{"formula": "clean platinum (111) surface", "case": "ordered monolayer of the phosphonic acid C11H25O4P (R-PO(OH)2 → RPO3H* + ½ H2, R = 11-hydroxyundecyl), 4.28 molecules per nm², 2 per cell", "xc": "BEEF-vdW on rev-vdW-DF2 geometries", "remark": "this kind of calculation missed its lab check; such changes were mostly too negative", "Φ_coated − Φ_uncoated [eV]": -0.61}
{"formula": "beta-gallium oxide", "sg": "No. 12", "case": "O_i–Ti_Ga pair, charge -1, on the Ga site with 6 O at 1.94 to 2.07 Å, atom: Ti with 7 O at 1.91 to 2.36 Å, part of the defect", "xc": "r2SCAN meta-GGA", "QTAIM atomic charge of Ti in the ground state [e]": 2.27}
{"formula": "(2×1) Si(100) with one hydrogen atom chemisorbed on each atom of the surface dimers", "case": "etch step (*Si)2SiI2 → the surface without it + SiI2(g) (SiI2 leaving; once the site has reacted with 1 HI), 1.18 nm² cell", "xc": "RPBE//r²SCAN+rVV10", "remark": "r2SCAN+rVV10 missed its lab check on desorption", "reaction energy ΔE with the products at infinite separation [eV]": 1.40}
{"formula": "amorphous mixed oxide of indium, gallium and zinc in the atomic proportions 2:3:1", "case": "O atom (bonded to 1 In, 1 Ga and 1 Zn at 1.86 to 2.11 Å), defect-free, quenched sample 7", "xc": "HSE06 on r²SCAN geometries", "remark": "such values missed their lab check; a learned potential made the glass", "¹⁷O C_Q [MHz]": 5.43}